Computed values

According to HSE06, TlSn2Br5 (space group I4/mcm) has a theoretical energy gap of 2.99 eV.

According to HSE06, Mg5Si3 (space group P4/ncc) has a theoretical energy gap of 0.00 eV.

At the HSE06 level, SrAmVO4 (space group I4mm) shows a theoretical energy gap of 0.59 eV.

According to HSE06, Na5Bi(P2O7)2 (space group P-1) has a theoretical energy gap of 6.04 eV.

At the GW (G₀W₀@r²SCAN) level, Y3BiO6 (space group R-3) shows a theoretical energy gap of 4.40 eV.

At the HSE06 level, Mn3O2(BO3) (space group Pbam) shows a theoretical energy gap of 1.82 eV.

According to HSE06, Na3AlBr6 (space group Cmc21) has a theoretical energy gap of 4.35 eV.

At the HSE06 level, AgAu(CN)4 (space group P2/c) shows a theoretical energy gap of 4.07 eV.

At the HSE06 level, Ba8Bi4H2O (space group I4/mmm) shows a theoretical energy gap of 1.04 eV.

At the HSE06 level, DyNiO3 (space group Pnma) (remark: 4f levels left out) shows a theoretical energy gap of 0.00 eV.

According to HSE06, KCu2MnCl8 (space group P-1) has a theoretical energy gap of 1.62 eV.

According to HSE06, Cs2CuCl4 (space group Pnma) has a theoretical energy gap of 2.55 eV.